| compound | system | method | remark | Arrhenius activation energy for reaction from the adsorbed state (250 °C) [eV] | log10[k(250 °C)/s⁻¹] for the adsorbed precursor state reacting | log10 of the reaction probability at 250 °C |
|---|---|---|---|---|---|---|
| Cu2O(100) with bridging OH at an areal density of 5.6/nm², standing in for copper's native oxide | reaction [C4H10O3P]* + Ru(tmm)(CO)3 → [C4H10O3P]Ru(tmm)(CO)2* + CO (Ru(tmm)(CO)3 = tricarbonyl(trimethylenemethane)ruthenium) at a full inhibitor layer of butylphosphonic acid (bound by BuPO3H2 + OH* → PC4H10O3* + H2O; 5.6 per nm²), 1.43 nm² cell, gas at 10 Pa | transition-state theory on optB88-vdW//r2SCAN+rVV10 | not checked against measurements; from a constrained structure, not a true saddle; with estimated vibrations | 6.88 | -53.4 | -67.3 |